First-principles data

HSE06 ΔSCF run on amorphous SiO2 on amorphous InGaZnO4, O atom (bonded to 1 Ga at 1.82 Å and 2 Zn at 2.00 to 2.05 Å; 2.6 Å from the defect's centre; 6.8 Å into the amorphous InGaZnO4 from the interface) at W on Ga's site with added H (charge +3; spin moment 1 μB; 6.8 Å into the amorphous InGaZnO4 from the interface) in a stack (remark: atoms' shifts narrowly missed their lab check; one small model of the interface; the mean of any spin-split line; includes a wider rearrangement of the stack; an unsure alignment) finished: O 1s binding energy shift relative to the average inside the defect-free amorphous InGaZnO4 = 0.88 eV